PBEsol (partly with r2SCAN force constants) + T-matrix and Boltzmann transport gives interstitial Si in zinc-blende InP (space group F-43m) (charge +2, no free-carrier scattering, 1e20 defects/cm³) (remark: the same calculation in r2SCAN missed its lab check on dopants that give free carriers; the defect's scattering is probably a little low) a lattice thermal conductivity reduction at 300 K of 57 % and an increase in thermal resistivity at 300 K of 26 m K/kW.
LDA on r2SCAN geometries predicts that glide on (0001) with slip vector 1/3[2-1-10] in hexagonal Si (space group No. 194) (cut between bilayers, i.e. shuffle set) (remark: not checked against measurements) has an unstable stacking energy, atoms relaxed only perpendicular to the fault plane of 1659 mJ/m².
r2SCAN+rVV10 predicts that the removal of one surface atom as ZnF2(g) on rearranged form of amorphous InGaZnO4 with OH, after replacing 6.9 OH per nm² by F (1.16 nm² cell) (remark: not checked against measurements; an upper bound; one patch of a glass that a learned potential made) has a lowest removal energy found among the sites, with any ligands supplied by the surface of 4.22 eV.
optB88-vdW//rev-vdW-DF2 gives the reaction CH3NHCHCH2* → CH3NHCCH2* + H* on Co(0001) (remark: the same calculation in rev-vdW-DF2 missed its lab check) an activation barrier relative to the adsorbed reactant of 0.54 eV and a transition-state energy referenced to the vapour-phase reactant of -0.87 eV.
r2SCAN + T-matrix and Boltzmann transport predicts that interstitial Mg in zinc-blende GaP (space group F-43m) (charge +2, no free-carrier scattering, 1e20 defects/cm³) (remark: this method missed its lab check on dopants that give free carriers; the defect's scattering is probably a little low) has a lattice thermal conductivity at 300 K with a boundary scattering length of 20 nm of 6.07 W/m·K, a lattice thermal conductivity at 300 K with a boundary scattering length of 100 nm of 13.7 W/m·K and a lattice thermal conductivity at 300 K with a boundary scattering length of 1000 nm of 32.2 W/m·K.
BEEF-vdW on rescaled rev-vdW-DF2 geometries predicts that C substituting for one Co atom at a depth of 0.2 Å in Al/Co-terminated CoAl(110) (C shifts off the site during geometry optimization) (remark: the same calculation in rev-vdW-DF2 missed its lab check on pure metals) has a formation energy of substitutional C from gaseous CH4, yielding 2 H2(g) and ferromagnetic bulk Co of 3.48 eV and a seg. energy (ref. like site at depth 4.1 Å, negative favors this site) of -1.93 eV.
r2SCAN-D4//ωB97X-D3(BJ) predicts that gaseous SeF5 (name: selenium pentafluoride) (remark: not checked against measurements) has a vertical IE of 12.11 eV, an adiabatic IE of 10.94 eV, a vertical electron affinity (VEA) of 3.75 eV and an anion vertical electron detachment energy (VEDE) of 5.60 eV.
scalar-relativistic CCSD(T) predicts that an isolated pair of neutral Lu and Pt atoms (lowest electronic state found, relative to the separate atoms) (remark: not checked against measurements; lacks spin-orbit coupling, which matters here) has an interaction energy ΔE_int at 1.8 Å of 0.146 eV and an interaction energy ΔE_int at 2 Å of -3.924 eV.